1. monoclinic HfO2 [P21/c], Pd on Hf's site, charge +1, spin 1/2, about C1 symmetry, nucleus: Hf with 7 O at 2.04 to 2.26 Å, 4.73 Å from the atom with the most spin: DD-PBE0 on HSE06 geometries net spin on the atom (in its Voronoi cell) 0.001 electrons
2. 4H-silicon carbide, F$_\text{i}$-Si$_\text{C}$ complex, 4H polytype, charge 0, spin 1/2, on the hexagonal site of C, about Cs symmetry, nucleus: Si with 3 C at 1.84 to 1.91 Å, 1 F at 2.07 Å and 1 Si at 2.22 Å, 2.22 Å from the atom with the most spin: r2SCAN on HSE06 geometries (remark: this charge is never the stable one) net spin on the atom (in its Voronoi cell) 0.078 electrons
3. silicon, Mn$_\text{i}$-Au$_\text{Si}$ complex, charge 0, spin 2, about Cs symmetry, nucleus: Si with 4 Si at 2.32 to 2.36 Å, 4.83 Å from the atom with the most spin: HSE06 (remark: sensitive to the k-mesh) net spin on the atom (in its Voronoi cell) 0.034 electrons, net s spin on the atom (in its PAW sphere) 0.005 electrons, net p spin on the atom (in its PAW sphere) 0.013 electrons, net d spin on the atom (in its PAW sphere) 0.001 electrons